DFT results

With LAK on r2SCAN geometries, we obtain for an O atom (bonded to 1 In and 2 Ga; 3.74 Å from the defect) at interstitial H (charge -1; as H on metal; nearest metals Zn at 1.7 Å, In at 2.1 Å, Zn at 2.9 Å, In at 2.9 Å and Ga at 3.3 Å) in low-density non-crystalline InGaZnO4 (mass density 4.75 g/cm³) (remark: such values missed their lab check; a learned potential made the glass; usually not the lowest form at this charge) a ¹⁷O NMR quadrupolar coupling parameter C_Q of 4.94 MHz. Calculations on gas-phase ligand exchange between IrCl3 and AlH3 to form IrHCl2 and AlH2Cl with collision theory for hard spheres 5 Å across (remark: not checked against measurements; no saddle was found, and the real rate may be far lower; the pair may be trapped as a complex) yield a common logarithm of an upper bound on the second-order rate coefficient in cm³ molecule⁻¹ s⁻¹ at 100 °C in the infinite-pressure limit of -9.4, a common logarithm of an upper bound on the second-order rate coefficient in cm³ molecule⁻¹ s⁻¹ at 200 °C in the infinite-pressure limit of -9.3, a common logarithm of an upper bound on the second-order rate coefficient in cm³ molecule⁻¹ s⁻¹ at 300 °C in the infinite-pressure limit of -9.3 and a common logarithm of an upper bound on the second-order rate coefficient in cm³ molecule⁻¹ s⁻¹ at 400 °C in the infinite-pressure limit of -9.2.